{"formula": "AgNi2AlO4", "sg": "I-42m", "case": "+1.2% biaxial strain in the (110) plane", "xc": "r²SCAN", "magnetic moment per atom [μB/atom]": 0.50}
{"formula": "M-yttrium orthotantalate", "case": "uniaxially strained by +1% along [100]", "xc": "HSE06", "lowest q = 0 optical phonon frequency ν_opt (minus sign if imaginary) [1/cm]": 111.8}
{"formula": "Cd3Zn3S5Se", "sg": "P3m1", "xc": "PBEsol", "calculated lowest direct bandgap [eV]": 1.135}
{"formula": "CuHfN2", "sg": "P3m1", "xc": "PBEsol", "elastic modulus C13 [GPa]": 117.2, "elastic modulus C33 [GPa]": 354.9, "elastic modulus C44 [GPa]": 46.37, "Poisson's ratio (Voigt–Reuss–Hill average)": 0.338, "polycrystalline P-wave velocity [km/s]": 5.577, "v_t (polycrystal) [km/s]": 2.761}
{"formula": "Pb5SnTe6", "sg": "C2/m", "case": "ε_biax = +0.75% in the (100) plane", "xc": "HISS", "V/N [Å^3/atom]": 34.2}
{"formula": "MgRuCuSn", "sg": "F-43m", "xc": "PET-OMat-S (machine-learned potential)", "Hill shear modulus [GPa]": 25.88, "Hill-averaged Young's modulus [GPa]": 72.33, "elastic modulus C11 [GPa]": 122.2, "elastic modulus C12 [GPa]": 115.3, "elastic modulus C44 [GPa]": 70.42, "Poisson's ratio (Voigt–Reuss–Hill average)": 0.398}
{"formula": "Ru3Co2Al5", "sg": "P4/mmm", "xc": "r²SCAN", "lattice parameter along the a axis [angstrom]": 2.929, "cell length c [angstrom]": 14.62, "density [g/cm3]": 7.361, "mean distance to the closest neighbouring atom [angstrom]": 2.526}
{"formula": "ordered Cd0.8Zn0.2Te", "sg": "R3m", "xc": "Stillinger-Weber (force field)", "compression modulus [GPa]": 45}
{"formula": "TiIrRuAl6", "sg": "P4mm", "xc": "MS-PBEl", "V/N [Å^3/atom]": 17.9}
{"formula": "VPd3", "sg": "Pm-3m", "xc": "MS1", "density of states N(E) averaged over approximately E_F ± 0.2 eV [states/eV per atom]": 0.985, "Fermi velocity averaged over the Fermi surface [10⁵ m/s]": 2.491, "spin polarisation near the Fermi level [%]": 61.75, "highest spin moment of any atom [μB]": 1.541}
{"formula": "Rb2PoCl6", "sg": "Fm-3m", "xc": "LDA", "m_e* [m_0]": 0.43}
{"formula": "Heusler TiCu2Al", "xc": "PET-OMAD-S (machine-learned potential)", "lowest q = 0 optical phonon frequency ν_opt (minus sign if imaginary) [1/cm]": 132.4}
{"formula": "Al3InN2PAs", "sg": "Cm", "xc": "PBEsol", "formation enthalpy [eV per atom]": -0.35}
{"formula": "K3Ta2NbO9", "sg": "Cmmm", "xc": "PBEsol", "V/N [Å^3/atom]": 12.7}
{"formula": "CaPtLi2", "sg": "P4/mmm", "xc": "r²SCAN", "remark": "doubtful", "Fermi velocity averaged over the Fermi surface [10⁵ m/s]": 5.277}
{"formula": "AlInGaBAs4", "sg": "Pm", "xc": "r²SCAN", "remark": "without LO-TO splitting", "top zone-centre optical mode [1/cm]": 566}